Computed values

A (012) slab of SrLaMgSbO6 (P21, no. 4) was studied in DFT (r2SCAN), where its specific surface energy equals 1.55 J m⁻².

A (010) slab of Al19VTe10S20 (P1, no. 1) was studied in r2SCAN+rVV10, where its specific surface energy equals 0.63 J m⁻².

A (001) slab of NaLiMg2Zn2Al2Te8 (P-4, no. 81) was studied in DFT (r2SCAN), where its specific surface energy equals 0.43 J m⁻².

The (211) surface of InBi (F-43m) was studied in r2SCAN+rVV10, where its specific surface energy equals 0.51 J m⁻².

Within DFT-PBEsol, a (010) slab of Cs2Ir2PtGe3 (Cmcm, no. 63) is found to have a specific surface energy of 0.13 J m⁻².

Within r2SCAN+rVV10, the (111) surface of U4N7 (Fd-3m) is found to have a specific surface energy of 1.42 J m⁻².

Within r2SCAN+rVV10, the (01-13) surface of Na2ZrSe2 (P-3m1) (remark: perhaps lowered by a distortion) is found to have a specific surface energy of 0.38 J m⁻².

Within r2SCAN+rVV10, a (011) slab of Pb2TiS4 (Pbam, no. 55) is found to have a specific surface energy of 0.38 J m⁻².

A (001) slab of Sr2MgPt2 (Immm, no. 71) was studied in DFT (r2SCAN), where its specific surface energy equals 0.66 J m⁻².

Within DFT (r2SCAN), a (011) slab of Sc4GeS2 (Cmcm, no. 63) is found to have a specific surface energy of 1.11 J m⁻².

A (001) slab of Sr8Ru15As16 (P-4m2, no. 115) was studied in DFT (r2SCAN), where its specific surface energy equals 0.73 J m⁻².

A (101) slab of Li4Ta3Mo4Re3N16 (Amm2, no. 38) was studied in DFT (r2SCAN) (remark: may be polar), where its specific surface energy equals 2.28 J m⁻².

A (01-12) slab of ZnTiN2 (P3m1, no. 156) was studied in DFT (r2SCAN), where its specific surface energy equals 1.40 J m⁻².

Within DFT (r2SCAN), the (101) surface of TiTaFeCoAs2 (Pmm2) (no spin) (remark: may be polar) is found to have a specific surface energy of 2.19 J m⁻².

A (001) slab of CsAlSnO4 (P21, no. 4) was studied in DFT (r2SCAN) (remark: may be polar), where its specific surface energy equals 1.11 J m⁻².

Within DFT (r2SCAN), a (101) slab of Hf4Ir2Pd2Sn2SbAs (C2, no. 5) is found to have a specific surface energy of 1.84 J m⁻².

Within DFT (r2SCAN), a (011) slab of TaSn2 (Fddd, no. 70) is found to have a specific surface energy of 1.15 J m⁻².

Within r2SCAN+rVV10, a (2-10) slab of GdAgHg7Cd3Te4Se8 (P1, no. 1) (remark: perhaps lowered by a distortion) is found to have a specific surface energy of 0.31 J m⁻².

A (0001) slab of Li3YSb2 (P-3m1, no. 164) was studied in r2SCAN+rVV10, where its specific surface energy equals 0.61 J m⁻².

Within DFT (r2SCAN), a (110) slab of Na3AgAl4O8 (P-4, no. 81) is found to have a specific surface energy of 1.60 J m⁻².

Within r2SCAN+rVV10, a (10-10) slab of Mg2HgSe2 (P3c1, no. 158) is found to have a specific surface energy of 0.35 J m⁻².

A (100) slab of PdAs2 (Pnnm, no. 58) was studied in r2SCAN+rVV10, where its specific surface energy equals 1.11 J m⁻².

A (100) slab of Zr2MnIr5B2 (P4/mbm, no. 127) was studied in DFT (r2SCAN), where its specific surface energy equals 2.62 J m⁻².

Within r2SCAN+U, a (100) slab of Cu2Ga4O7 (C2/m, no. 12) is found to have a specific surface energy of 0.67 J m⁻².

The (11-21) surface of Zn2GeTe4 (P-3m1) was studied in r2SCAN+rVV10, where its specific surface energy equals 0.24 J m⁻².

The (10-1) surface of Tl2ThTe3 (P21/m) was studied in r2SCAN+rVV10, where its specific surface energy equals 0.24 J m⁻².

Within DFT (r2SCAN), the (10-10) surface of 2H-CuInO2 (P63/mmc) is found to have a specific surface energy of 0.85 J m⁻².

Within r2SCAN+rVV10, a (01-18) slab of PbSn2GeTe4 (R3m, no. 160) is found to have a specific surface energy of 0.35 J m⁻².

A (10-10) slab of AcI3 (P63/mmc, no. 194) was studied in r2SCAN+rVV10, where its specific surface energy equals 0.06 J m⁻².

Within DFT (r2SCAN), a (120) slab of MgSnP2 (Pna21, no. 33) is found to have a specific surface energy of 0.72 J m⁻².

A (112) slab of RbKPbSnBr2Cl4 (P-1, no. 2) was studied in r2SCAN+rVV10, where its specific surface energy equals 0.22 J m⁻².

Within DFT (r2SCAN), a (01-15) slab of Lu15In4ZrN20 (R3m, no. 160) is found to have a specific surface energy of 1.25 J m⁻².